First-principles data

With GGA-PBEsol, we obtain for a (10-10)-oriented AuReN₂ surface (P6₃/mmc, no. 194) a γ_surf of 2.2 J/m2.

Calculations on a (001)-oriented Ag₁₅MgCd₈AlGe₇Se₃₂ surface (P1, no. 1) with r²SCAN yield a γ_surf of 0.3 J/m2.

Calculations on the (100) surface of Al2V3O8 (P43212) with r²SCAN yield a γ_surf of 1.2 J/m2.

With r²SCAN+rVV10, we obtain for a (10-10)-oriented SrAg₂GeS₄ surface (P3₂21, no. 154) a γ_surf of 0.5 J/m2.

With r²SCAN, we obtain for the (2-1-14) surface of SrIr2O6 (P-31m) a γ_surf of 0.9 J/m2.

Calculations on a (11-20)-oriented La₈YGa₇O₂₄ surface (R-3, no. 148) with r²SCAN yield a γ_surf of 1.2 J/m2.

Calculations on the (100) surface of Bi4O4Se3 (Amm2) with r²SCAN+rVV10 (remark: perhaps lowered by a distortion) yield a γ_surf of 0.7 J/m2.

With r²SCAN, we obtain for a (001)-oriented HfTi₄N₅ surface (I4/mmm, no. 139) a γ_surf of 1.4 J/m2.

With r²SCAN, we obtain for a (10-1)-oriented Na₂HfO₃ surface (C2/m, no. 12) a γ_surf of 0.9 J/m2.

Calculations on a (310)-oriented AuSb₁₆F₄₇ surface (Cm, no. 8) with r²SCAN+rVV10 yield a γ_surf of 0.4 J/m2.

Calculations on the (001) surface of CuO (P-1) with r²SCAN+U+rVV10 yield a γ_surf of 1.4 J/m2.

Calculations on a (10-11)-oriented Al₁₇P₁₈H₃ surface (R3m, no. 160) with r²SCAN yield a γ_surf of 1.1 J/m2.

With r²SCAN, we obtain for a (11-1)-oriented Ba₁₆TiOsW₆O₄₀ surface (P1, no. 1) a γ_surf of 0.6 J/m2.

Calculations on a (100)-oriented PbZrO₄ surface (P2/c, no. 13) with r²SCAN yield a γ_surf of 1.4 J/m2.

With r²SCAN+rVV10, we obtain for a (001)-oriented Ba₂ZnSe₃ surface (Pnma, no. 62) a γ_surf of 0.6 J/m2.

Calculations on a (111)-oriented Li₃GaN₂ surface (Ia-3, no. 206) with r²SCAN yield a γ_surf of 0.9 J/m2.